Calculated properties

* U2PaSe3S3 (space group P-62m, no. 189): r2SCAN meta-GGA density 8.63 g/cm³, energy above competing phases -22 meV/atom, cohesive energy 5.53 eV/atom, states at Fermi level 0.66 per eV per atom
* ClF3 (space group P-1): r2SCAN+rVV10 formation energy -0.7 eV per atom
* ZrMgCu2O4 (space group C2/m, no. 12): r2SCANh volume 13 Å³ per atom
* Y3CoGe7 (space group Amm2): r2SCAN meta-GGA density 6.51 g/cm³, cohesive energy 4.58 eV/atom, states at Fermi level 0.32 per eV per atom
* defect chalcopyrite In2HgSe4: r2SCAN+rVV10 net magnetic moment 0.0 μB per atom
* Na2Tl5 (space group P4/mbm): r2SCAN meta-GGA net magnetic moment 0.0 μB per atom
* FeTlCs2Cl6 (space group Fm-3m, no. 225): r2SCAN+rVV10 density 4.01 g/cm³, cohesive energy 3.38 eV/atom
* VAgF7 (space group C2/c, no. 15): r2SCAN meta-GGA largest atomic moment 0.50 μB, magnetisation 0.00 T, lead of parallel spins over the best other order -17 meV per magnetic atom